Calculated properties

HfTaC2 (10-10) surface (space group R-3m, No. 166), 4.6 Å film by PET-OMAD-S (machine-learned potential) => E_surf 4.10 J m-2
Ni2InSb (100) surface (space group Pmn2_1, No. 31), 5.8 Å film by SevenNet-0 (machine-learned potential) => E_surf 0.86 J m-2
LaCuCoGe2 (100) surface (space group I-4m2, No. 119), 4.1 Å film by PET-OMat-S (machine-learned potential) => E_surf 1.06 J m-2
AlBNSb (space group P3m1), (11-20) surface, 3.4 Å film by vdW-DF-cx (remark: doubtful: it includes the strain energy of another functional's geometry) => E_surf 0.49 J m-2
lanthanum orthoniobate (001) surface (space group I4_1/a, No. 88), 8.6 Å film by vdW-DF2 => E_surf 0.88 J m-2
AlB2-type yttrium diboride (11-20) surface (space group P6/mmm, No. 191), 8.2 Å film by optB88-vdW (remark: doubtful: it includes the strain energy of another functional's geometry) => E_surf 2.16 J m-2
ordered W0.5Mo0.5 (001) surface (space group Imma, No. 74), 9.0 Å film by PET-OMat-S (machine-learned potential) => E_surf 2.99 J m-2
δ′-dititanium nitride (100) surface, 10.3 Å film by PW91 (remark: doubtful: it includes the strain energy of another functional's geometry) => E_surf 1.97 J m-2
NbVN2 (11-20) surface (space group P3m1, No. 156), 4.7 Å film by PET-MAD-S 1.6 (machine-learned potential) => E_surf 1.62 J m-2
ordered CeAlGe0.5Si0.5 (010) surface (space group Imm2, No. 44), 4.2 Å film by PET-OMat-S (machine-learned potential) => E_surf 0.93 J m-2
chernovite-(Y) (yttrium orthoarsenate), (110)-oriented surface, 10.0 Å film by r²SCAN => E_surf 0.99 J m-2
lautite (CuAsS) (space group Pnma), (010) surface, 5.6 Å film by PBEsol => E_surf 0.49 J m-2
ZrTaC2 (space group R-3m), (11-20) surface, 8.0 Å film by PBEsol => E_surf 3.51 J m-2
ordered PdSi0.5Ge0.5 (010) surface (space group Pmc2_1, No. 26), 12.3 Å film by PET-OMat-S (machine-learned potential) => E_surf 1.28 J m-2
RhCo (11-20) surface (space group R-3m, No. 166), 5.2 Å film by PET-OMat-S (machine-learned potential) => E_surf 2.31 J m-2
LiCoF4 (space group P21/c), (010) surface, 9.6 Å film by WC (remark: not the ground state; doubtful: it includes the strain energy of another functional's geometry) => E_surf 0.46 J m-2